Computed values

InBiO4 (Cmcm) was studied in GGA-PBEsol, where its minimum optical phonon frequency ω_min at the Γ point (imaginary modes negative) equals 28.68 1/cm.
Within HSE, Sc2AlN3 (I4/mmm) (-1% biaxial strain in the (001) plane) is found to have a lattice strain perpendicular to the (001) planes of 0.690 %.
Within TASK, SnSi2Ge3 (Cm) (-1% biaxial strain in the (001) plane) is found to have a theoretical smallest valence-to-conduction band gap at the same k-point of 1.242 eV.
AuIn2 (I4/mcm) was studied in r²SCAN, where its mass density equals 10.62 g/cm³, its average distance from each atom to its closest neighbor equals 2.930 Å, its lattice parameter a equals 6.793 Å, its c equals 5.780 Å and its average distance from the Au site to its 10 nearest neighbors equals 2.938 Å. As measured, AuIn2 (Fm-3m) has a density of 10.3 g/cm³.
Within GGA-PBEsol, Y2La2ON3 (Pm) is found to have an enthalpy of formation of -2.00 eV per atom.
Within r²SCAN, TiNbAu (P4/nmm) (at 16 GPa) is found to have a volume change of -8.058 %.
TiCl3 (R-3) (at 3 GPa) was studied in HSE06+D3(BJ), where its net magnetization equals 0.25 μB/atom.
Within rev-vdW-DF2, BaAuGe3 (I4mm) is found to have an enthalpy of formation of -0.48 eV per atom.
Mg2Sc3AlO8 (R-3m) was studied in LAK (remark: doubtful: it includes the strain energy of another functional's geometry), where its alloy formation enthalpy from the Fd-3m parent compounds MgAl2O4 and MgSc2O4 equals 46.36 meV/atom.
Within HSE, K3NaCu2As2 (Pm) is found to have a theoretical bandgap of 1.51 eV.
NbMoCu (P4/nmm) was studied in PET-OMat-S (machine-learned potential), where its elastic modulus C44 equals 47.85 GPa, its Poisson's ratio (Hill) equals 0.367, its longitudinal acoustic velocity (polycrystalline average) equals 5.363 km s⁻¹, its isotropic aggregate VS equals 2.456 km s⁻¹ and its θD from elastic constants equals 330.7 K.
Within TPSS, LaYMo2N6 (Amm2) (-1.5% biaxial strain in the (010) plane) is found to have a theoretical smallest valence-to-conduction band gap at the same k-point of 1.007 eV.
Within GGA-PBEsol, MgCdSTe (R3m) is found to have a lattice parameter a of 4.299 Å, a c of 21.18 Å, a mass density of 4.356 g/cm³ and an average distance from each atom to its closest neighbor of 2.584 Å.
Y3TiO (Pm-3m) was studied in r²SCAN, where its net magnetization equals 0.61 μB/atom.
Au2Cu2SnSb (R3m) was studied in r²SCAN, where its mass density equals 10.51 g/cm³, its average distance from each atom to its closest neighbor equals 2.683 Å, its lattice parameter a equals 4.088 Å, its c equals 24.94 Å and its average distance from the Cu site to its 10 nearest neighbors equals 2.946 Å.
PbGe3Si2N8 (R-3m) was studied in LDA+SOC (remark: doubtful: it includes the strain energy of another functional's geometry), where its enthalpy of formation equals -0.26 eV per atom.
Within GGA-PBEsol, NaLaGeO4 (P4/nmm) is found to have a harmonic average of the effective mass of holes over crystal directions of 1.608 m_e, a Voigt–Reuss–Hill shear modulus of 61.89 GPa, a Young's modulus (Voigt–Reuss–Hill average) of 159.7 GPa, an elastic modulus C11 of 209.8 GPa and an elastic modulus C12 of 106.2 GPa.
Sc2SbBi (P63/mmc) was studied in GGA-PBEsol (remark: without LO-TO splitting), where its ω_max(Γ) equals 245 1/cm.
Within r2SCAN+rVV10, Si2Te (Cmcm) (at 8 GPa) is found to have a lattice parameter a of 3.819 Å, a lattice parameter b of 18.88 Å, a c of 3.753 Å, a mass density of 4.512 g/cm³, an average distance from each atom to its closest neighbor of 2.362 Å and a distance from tellurium to the closest atom in its first coordination shell of 2.487 Å.
Within r2SCANh, K2HSI (P21/m) is found to have a theoretical bandgap of 4.72 eV.
Sr2LaRuO6 (R-3) was studied in PBE0 (remark: not the ground state), where its θD from elastic constants equals 386.3 K.
ScAg2Ga2 (I4/mmm) (on the lattice of YAg2Ga2) was studied in HSE, where its theoretical bandgap equals 0.00 eV.
SrTa2O6 (C2/m) was studied in RS-DDH, where its theoretical smallest valence-to-conduction band gap at the same k-point equals 6.728 eV. Experimentally, SrTa2O6 (orthorhombic, Pnma) has a band gap of 4.4 eV.
L21 MnRh2Ti was studied in HSE, where its enthalpy of formation equals -0.93 eV per atom.